Calculated properties

We ran collision-limit rate theory on ωB97M-V//ωB97X-D3(BJ) on the gas-phase ligand exchange ScBr3 + AlI3 → ScBr2I + AlBrI2 (remark: not checked against measurements; no saddle was found, and the real rate may be far lower; the pair may be trapped as a complex) and found that its decadic logarithm of an upper limit on the reaction rate constant in cm³ per molecule per second at 100 °C in the high-pressure limit is -9.9, its decadic logarithm of an upper limit on the reaction rate constant in cm³ per molecule per second at 200 °C in the high-pressure limit is -9.8, its decadic logarithm of an upper limit on the reaction rate constant in cm³ per molecule per second at 300 °C in the high-pressure limit is -9.8 and its decadic logarithm of an upper limit on the reaction rate constant in cm³ per molecule per second at 400 °C in the high-pressure limit is -9.7.